Simulation summary

Crystal & Space group & Functional & Result \\
\hline
trigonal MgBe$_2$N$_2$ & P$\bar{3}$m1, no. 164 & PBEsol, quasi-harmonic to first order & mean linear thermal expansion at 300 K by PBEsol 8.4 10⁻⁶/K; mean linear thermal expansion from 300 to 1000 K by PBEsol 11.6 10⁻⁶/K; mean Grüneisen parameter at 300 K by PBEsol 1.44 \\
CuAuAl4 & I41/amd & DFT (r2SCAN) & net moment 0.00 μB/atom \\
MgGaAl & I41/amd & DFT (r2SCAN) & volume 17.8 Å³/atom \\
CsNiI3 & P63/mmc & r2SCAN+rVV10 & mean electron mass 3.52 m_e \\